DFT results

* Sn₂Pt₂SSe₇ (space group P3m1, trigonal): vdW-DF-cx average DOS within approximately ±0.4 eV of the Fermi level 0.162 states/eV per atom
* LaPd₂Sb₂ (space group P4/nmm, tetragonal): r²SCAN+rVV10 average DOS within approximately ±0.4 eV of the Fermi level 0.384 states/eV per atom
* ZrMoS4 (space group P-6m2), W substituting for Mo, 1 in 4: GFN1-xTB (tight binding) (remark: doubtful: it relaxed to a cell whose proportions differ from the given one's by over 8%) average DOS within approximately ±0.4 eV of the Fermi level 0.219 states/eV per atom
* Ti₂Ni₂GeSi (space group P2₁/m, monoclinic): GGA-PBE (remark: doubtful: the average over energy may be far from the value at the Fermi level itself, and can even change the other way) average DOS within approximately ±0.4 eV of the Fermi level 0.574 states/eV per atom
* CaMgHf₂P₄ (space group P4/mmm, tetragonal), point defect In_Mg, 1 of 8 replaced: r²SCAN average DOS within approximately ±0.4 eV of the Fermi level 0.207 states/eV per atom
* HfZrVN₃ (space group P3m1, trigonal): RPBE (remark: doubtful) average DOS within approximately ±0.4 eV of the Fermi level 0.547 states/eV per atom
* fcc Ti: revTPSS average DOS within approximately ±0.4 eV of the Fermi level 1.656 states/eV per atom
* BaAlSi (space group P-6m2, hexagonal), point defect La_Ba, 1 of 8 replaced: GGA-PBEsol average DOS within approximately ±0.4 eV of the Fermi level 0.492 states/eV per atom
* SnGe2 (space group P3m1), neutral Ge vacancy (next to 4 Ge), 24-atom cell: SCAN average DOS within approximately ±0.4 eV of the Fermi level 0.234 states/eV per atom
* PtNi2 (space group P-3m1), neutral Ni-on-Pt antisite, 27-atom cell: GGA-PBE average DOS within approximately ±0.4 eV of the Fermi level 1.492 states/eV per atom, spin polarization near the Fermi level -63.16 %, total magnetic moment per cell 15.26 μB, largest on-site spin moment 0.771 μB
* Zr2TiNiSi4 (space group Pm): GGA-PBEsol average DOS within approximately ±0.4 eV of the Fermi level 0.519 states/eV per atom, shear modulus (VRH average) 74.38 GPa, aggregate Young's modulus Y (VRH) 190.8 GPa, Poisson's ratio (Hill) 0.283
* HfZrTiN₃ (space group C2, monoclinic), point defect F_N (site 2 of 3), 1 of 15 replaced: GGA-PBE average DOS within approximately ±0.4 eV of the Fermi level 0.405 states/eV per atom
* AuSn2 (space group Fm-3m): GGA-PBEsol average DOS within approximately ±0.4 eV of the Fermi level 0.491 states/eV per atom
* TaNbV₄N₆ (space group Amm2, orthorhombic): r²SCAN average DOS within approximately ±0.4 eV of the Fermi level 0.282 states/eV per atom, alloy formation enthalpy from the P-62m parent compounds TaNb₅N₆ and TaV₅N₆ 10.48 meV/atom
* WV₆N₇ (space group R-3, rhombohedral): GGA-PBEsol average DOS within approximately ±0.4 eV of the Fermi level 0.679 states/eV per atom
* VNbC₂ (space group P-6m2, hexagonal), point defect B_C, 1 of 18 replaced: r²SCAN average DOS within approximately ±0.4 eV of the Fermi level 0.661 states/eV per atom
* HfZrN₂ (space group Pm, monoclinic), point defect C_N (site 1 of 6), 1 of 12 replaced: GGA-PBEsol average DOS within approximately ±0.4 eV of the Fermi level 0.295 states/eV per atom
* Zr2TiPdSi4 (space group Pm): RPBE average DOS within approximately ±0.4 eV of the Fermi level 0.553 states/eV per atom
* HfTiB₂ (space group P2₁/m, monoclinic), point defect Oᵢ⁰, 32-atom host supercell: GGA-PBEsol average DOS within approximately ±0.4 eV of the Fermi level 0.469 states/eV per atom
* LuB₂C₂ (space group P4/mbm, tetragonal): r²SCAN average DOS within approximately ±0.4 eV of the Fermi level 0.153 states/eV per atom, shear modulus (VRH average) 130.2 GPa, aggregate Young's modulus Y (VRH) 318.7 GPa, elastic constant C11 547.0 GPa, elastic constant C12 253.0 GPa, elastic constant C13 29.81 GPa
* WMo₂ReSe₈ (space group Imm2, orthorhombic): optB88-vdW average DOS within approximately ±0.4 eV of the Fermi level 0.224 states/eV per atom
* Hf₅ZrN₆ (space group P-6m2, hexagonal): r²SCAN average DOS within approximately ±0.4 eV of the Fermi level 0.233 states/eV per atom
* delafossite PtCoO₂, point defect Pt_Co⁰, 28-atom host supercell: GGA-PBEsol (remark: doubtful) average DOS within approximately ±0.4 eV of the Fermi level 0.317 states/eV per atom
* RuCoNi₃Al₅ (space group Amm2, orthorhombic): GGA-PBE average DOS within approximately ±0.4 eV of the Fermi level 0.452 states/eV per atom, spin polarization near the Fermi level -1.46 %, largest on-site spin moment 0.634 μB
* Hf₂CO (space group R-3m, rhombohedral), point defect Vac_O⁰, 28-atom host supercell: r²SCAN average DOS within approximately ±0.4 eV of the Fermi level 0.283 states/eV per atom
* LiTi₂O₄ (space group I4₁/amd, tetragonal): GFN1-xTB (tight binding) average DOS within approximately ±0.4 eV of the Fermi level 0.501 states/eV per atom
* MoNbSe₄ (space group P-6m2, hexagonal), point defect Bi_Mo, 1 of 4 replaced: optB88-vdW (remark: doubtful) average DOS within approximately ±0.4 eV of the Fermi level 0.598 states/eV per atom
* BeCo2Si (space group Fm-3m): GGA-PBEsol (remark: doubtful) average DOS within approximately ±0.4 eV of the Fermi level 0.398 states/eV per atom
* CaAg (space group Cmcm), neutral Ca vacancy, 24-atom cell: DFT-LDA average DOS within approximately ±0.4 eV of the Fermi level 0.523 states/eV per atom
* Fe₁₂Pt₃Pd (space group I4/mmm, tetragonal): r²SCAN average DOS within approximately ±0.4 eV of the Fermi level 0.838 states/eV per atom, spin polarization near the Fermi level -71.36 %, largest on-site spin moment 3.021 μB
* HfZrH₄ (space group C2/m, monoclinic): GGA-PBE average DOS within approximately ±0.4 eV of the Fermi level 0.221 states/eV per atom
* NbWSe4 (space group P-6m2): r²SCAN average DOS within approximately ±0.4 eV of the Fermi level 0.394 states/eV per atom